Zn2CaAs2 in P-3m1, Sb_Zn, site fraction 1/12 by PBE+D3 (remark: doubtful: it includes the strain energy of another functional's geometry) => substitutional energy 2.7 eV
GdPt3, (111) film, about 9 Å thick, with La for the outermost Gd by PBEsol => magnetization M 0.9 μ_B/atom
CaMgH4 in P21/m by HSE06@PBE => calculated Eg 3.4 eV
NiPtIr2Si4 in Pm, v_Si⁰ (site 3 of 4), relative to the pure elements, supercell of 32 atoms by r2SCAN (remark: doubtful: it includes the strain energy of another functional's geometry) => formation energy E_f 3.0 eV
Si2GeSn in P3m1, (11-20) surface plane, slab thickness 8.2 Å, H-passivated by PBEsol => electron affinity (EA) 3.4 eV
HfSnO4 in Cmmm, (100) surface, 13.6 Å film by HSE06@PBE => electron affinity (EA) 5.6 eV
VSc2N3 in P-3m1, (10-10) surface plane, 10.7 Å thick by PBE => electron work function 3.0 eV
copper indium oxide in P3m1, (11-20) surface plane, 5.2 Å thick by PBEsol => electron work function 4.7 eV
MnP-type nickel monosilicide, (001) surface plane, 5.6 Å thick by PBE => average nearest-neighbor distance 2.248 Å, film thickness measured between the outermost atomic centers 4.010 Å, minimum atomic pair distance r_min 2.223 Å
MoTa6 in C2/m by PBEsol => volume 17 A^3/atom
MnBa2O3 in C2/c, v_Mn⁰, supercell of 24 atoms by PBE (remark: not the ground state) => cell spin magnetic moment 13 μ_B, maximum local spin moment 3.486 μ_B
Mg3CdO4 in Pm-3m, neutral Mg-on-Cd antisite, 32-atom cell by LDA => calculated largest eigenvalue gap in the neighborhood of the Fermi level 1.283 eV, calculated energy of the lowest unoccupied state relative to the highest occupied state 1.283 eV
InScYN3 in Imm2, H_i⁰, supercell of 30 atoms by PBEsol => calculated largest eigenvalue gap in the neighborhood of the Fermi level 1.217 eV, calculated energy of the lowest unoccupied state relative to the highest occupied state 0.000 eV
Nb3AsP2 in C2 by PBEsol => enthalpy of formation -1.0 eV per atom
MoTiN in P3m1, Ti_Mo⁰, relative to the pure elements, supercell of 27 atoms by LDA (remark: doubtful: it includes the strain energy of another functional's geometry) => formation energy E_f -1.6 eV
B33 NiZr, (001) surface plane, 8.1 Å thick by PBE => specific surface energy 1.9 J/m^2
C49 zirconium disilicide, (001) surface plane, 5.5 Å thick by PBEsol => electronic density of states near the Fermi level (within about 0.2 eV) 0.481 states/eV per atom
Zr3CN2 in I4/mmm, (001) surface plane, 13.8 Å thick by PBE (remark: doubtful: it includes the strain energy of another functional's geometry) => specific surface energy 1.1 J/m^2
PdSeS in Pca21, (010) surface, 17.1 Å film by HSE06+D3(BJ)-ATM => electron affinity (EA) 4.2 eV
In4P2AsSb in Pmm2 by PET-OMat-S (machine-learned potential) => θD from the mean sound velocity 241.9 K
TiSiGe in P2/c, v_Si⁰, relative to the pure elements, supercell of 24 atoms by PET-OMAD-S (machine-learned potential) => formation energy E_f 2.1 eV
In2GaAl2P5 in R3m, Si substituting for In (site 1 of 2), 1 in 8 by PBEsol => calculated largest eigenvalue gap in the neighborhood of the Fermi level 0.891 eV, calculated energy of the lowest unoccupied state relative to the highest occupied state 0.000 eV
Rb2ClI in P4/mmm, (110) surface plane, 8.8 Å thick by r2SCAN => specific surface energy 0.1 J/m^2
RhPtO4 in Cmmm by PBE => electronic density of states near the Fermi level (within about 0.2 eV) 0.706 states/eV per atom
3R-gallium monoselenide by r2SCAN (remark: doubtful: it includes the strain energy of another functional's geometry) => enthalpy of formation -0.7 eV per atom; vs lab value: GaSe (phase not stated): formation enthalpy = -38 kcal/mol (298 K)
Ta2Ti in P-3m1, (0001) surface plane, 8.5 Å thick by PBEsol => average nearest-neighbor distance 2.662 Å, film thickness measured between the outermost atomic centers 6.873 Å, minimum atomic pair distance r_min 2.580 Å
ZnCd2Hg3S3Te3 in Cm, (010) surface, 19.5 Å film by HSE06 => E_vac − E_VBM 5.7 eV
Lu2RbCsSe4 in C2/m, (010) surface plane, 4.2 Å thick by PBE => electron affinity (EA) 2.4 eV
Zn5MgO6 in Cm by PBE+D3 (remark: doubtful: it includes the strain energy of another functional's geometry) => enthalpy of formation -1.6 eV per atom
ZnCdTeSe in R3m by SCAN => calculated Eg 1.1 eV
Mo3WSe8 in P-6m2, W_Mo⁰ (site 1 of 2), supercell of 36 atoms by PBE+D3(BJ) => average outward displacement of the defect's nearest neighbors 0.003 Å, maximum displacement of a host atom from its unrelaxed position 0.005 Å
GeSi3 in C2/m by PBEsol => volume 21 A^3/atom